(100) B11 TiAu surface [P4/nmm, No. 129], thickness t = 9.9 Å by HSE06 => density of states N(E) averaged over approximately EF ± 0.2 eV 0.521 states/eV per atom
HP2-SiS2 [P21/c], Ru substituting for Si (site 1 of 3), 1 in 12 by r²SCAN0 => calculated maximum bandgap in the neighbourhood of the Fermi energy 2.678 eV, calculated energy gap between occupied and unoccupied states 2.678 eV
RbIF, thin film exposing the (101) face, ~8 Å thick, indexed on the ordered crystal's axes by HSE06 => calculated electronic band gap 2.65 eV
Ti2ZnGe3 [Amm2] by PET-OMat-S (machine-learned potential) => enthalpy of formation -0.40 eV/atom
(11-20) Ta2BP surface [P6_3/mmc, No. 194], thickness t = 5.0 Å by r²SCAN+SOC (remark: doubtful: it includes the strain energy of another functional's geometry) => surface energy γ 3.18 J/m²
ScHfZr2 [Pnma], (001) surface, 19.2 Å film by PBEsol => surface energy γ 1.93 J/m²
cobalt aluminum silicide CoAl6Si2 [P-62m, No. 189] by PET-OMat-S (machine-learned potential) => enthalpy of formation -0.14 eV/atom
HgZn2SeTe2 [P3m1, No. 156], iodine-for-selenium substitution (I_Se) (next to 4 Zn), substitution level 1/6 by PBEsol+D3 => energy of substitution 0.83 eV
SnNi2Se2S [C2/m, No. 12] by rev-vdW-DF2 => calculated electronic band gap 0.00 eV
magnesium carbide MgC2 [P4_2/mnm, No. 136], (110) surface, thickness t = 13.9 Å by LDA => ionization energy 6.58 eV
titanium tantalum carbide Ti2Ta2C3 [C2/m, No. 12] by PET-OMAD-S (machine-learned potential) => mean atomic volume 11.8 Å3/atom
Pd7Au5 intermetallic [C2/m, No. 12] by EAM (force field) => mean atomic volume 15.7 Å3/atom
WC-type MoN [P-6m2, No. 187], bromine-for-nitrogen substitution (Br_N), with 3.7% bromine by LDA => density of states N(E) averaged over approximately EF ± 0.4 eV 0.581 states/eV per atom
AgIn2Te3I [P1], neutral Te-on-I antisite, 28-atom cell, from the pure elements by MACE-MPA-0 (machine-learned potential) => E_form 1.03 eV
(311) fcc Ag surface, thickness t = 15.9 Å by r²SCAN (remark: doubtful) => vacuum work function 4.17 eV [measured: Ag (Fm-3m): work function 4.74 eV]
half-Heusler NbCoGe by DSH => calculated maximum bandgap in the neighbourhood of the Fermi energy 1.277 eV, calculated energy gap between occupied and unoccupied states 1.277 eV
HfTi3O8 [Cm], neutral Ti vacancy (site 2 of 3), 36-atom cell by PBEsol => cell spin magnetic moment 4 μB, largest atomic spin magnetic moment 0.820 μB
LiH2N [C2/c, No. 15], 2D sheet, 1 monolayer by HSE06+D3 => ionization energy 5.22 eV
Y3Se2S2 [C2/m, No. 12] by PBEsol => mean atomic volume 24.4 Å3/atom
tetragonal YC2 [I4/mmm], (001) surface, 15.4 Å film by PBEsol => surface energy γ 1.20 J/m²
yttrium manganese nickel oxide Y2MnNiO6 [C2/m, No. 12], neutral hydrogen interstitial defect (H_i), 40 atoms per supercell by PBEsol => cell spin magnetic moment 21 μB, largest atomic spin magnetic moment 2.641 μB
(010) PtPd5GeSi2 surface [Amm2, No. 38], thickness t = 22.3 Å by r²SCAN => surface energy γ 1.51 J/m²
CdZn2SeTe2 [C222, No. 21], neutral selenium antisite on the tellurium site (Se_Te), pure-element reservoirs, 24-atom supercell by r²SCAN => E_form -0.45 eV
Ir3Ga2Al intermetallic [P4/mmm, No. 123], (110) surface, thickness t = 8.5 Å by MS1 => vacuum work function 5.11 eV